formula; symmetry; functional; result; measured
rock-salt ZnO; Fm-3m; DFT (r2SCAN); "Raman efficiency of the strongest peak 0 ×10⁻⁹ per cm per sr; Raman efficiency (total) 0 ×10⁻⁹ per cm per sr; isotropic average of the electronic dielectric tensor 4.76"; ZnO (wurtzite, P63mc): electronic permittivity = 3.75
Cu3Au-type MnPt3; -; DFT (r2SCAN); "Raman efficiency of the strongest peak 0 ×10⁻⁹ per cm per sr; Raman efficiency (total) 0 ×10⁻⁹ per cm per sr"; -
WMo; Cmmm; DFT (r2SCAN); "Raman efficiency of the strongest peak 0 ×10⁻⁹ per cm per sr; Raman efficiency (total) 0 ×10⁻⁹ per cm per sr"; -
NiCu7; Fm-3m; DFT (r2SCAN); "Raman efficiency of the strongest peak 0 ×10⁻⁹ per cm per sr; Raman efficiency (total) 0 ×10⁻⁹ per cm per sr"; -
delta-TaN; Fm-3m; DFT (r2SCAN); "Raman efficiency of the strongest peak 0 ×10⁻⁹ per cm per sr; Raman efficiency (total) 0 ×10⁻⁹ per cm per sr"; -
CsCl-type LaTl; -; DFT (r2SCAN); "Raman efficiency of the strongest peak 0 ×10⁻⁹ per cm per sr; Raman efficiency (total) 0 ×10⁻⁹ per cm per sr"; -
rock-salt AgBr; -; DFT (r2SCAN); "Raman efficiency of the strongest peak 0 ×10⁻⁹ per cm per sr; Raman efficiency (total) 0 ×10⁻⁹ per cm per sr; isotropic average of the electronic dielectric tensor 5.23"; electronic permittivity = 4.68
CsCl-type RuSi; -; DFT (r2SCAN); "Raman efficiency of the strongest peak 0 ×10⁻⁹ per cm per sr; Raman efficiency (total) 0 ×10⁻⁹ per cm per sr"; -
TiTaN2; P4/mmm; DFT (r2SCAN); "Raman efficiency of the strongest peak 0 ×10⁻⁹ per cm per sr; Raman efficiency (total) 0 ×10⁻⁹ per cm per sr"; -
L12 NbRu3; Pm-3m; DFT (r2SCAN); "Raman efficiency of the strongest peak 0 ×10⁻⁹ per cm per sr; Raman efficiency (total) 0 ×10⁻⁹ per cm per sr"; -
Co3CuN; Pm-3m; DFT (r2SCAN); "Raman efficiency of the strongest peak 0 ×10⁻⁹ per cm per sr; Raman efficiency (total) 0 ×10⁻⁹ per cm per sr"; -
Mg3ZnO4; Pm-3m; DFT (r2SCAN); "Raman efficiency of the strongest peak 0 ×10⁻⁹ per cm per sr; Raman efficiency (total) 0 ×10⁻⁹ per cm per sr; isotropic average of the electronic dielectric tensor 3.43"; -
TmBi; Fm-3m; r2SCAN+rVV10; "Raman efficiency of the strongest peak 0 ×10⁻⁹ per cm per sr; Raman efficiency (total) 0 ×10⁻⁹ per cm per sr"; -
cubic perovskite SrNbO3; -; DFT (r2SCAN); "Raman efficiency of the strongest peak 0 ×10⁻⁹ per cm per sr; Raman efficiency (total) 0 ×10⁻⁹ per cm per sr"; -
AgZnF3; Pm-3m; DFT (r2SCAN); "Raman efficiency of the strongest peak 0 ×10⁻⁹ per cm per sr; Raman efficiency (total) 0 ×10⁻⁹ per cm per sr; isotropic average of the electronic dielectric tensor 2.85"; -
B2 ScZn; Pm-3m; DFT (r2SCAN); "Raman efficiency of the strongest peak 0 ×10⁻⁹ per cm per sr; Raman efficiency (total) 0 ×10⁻⁹ per cm per sr"; -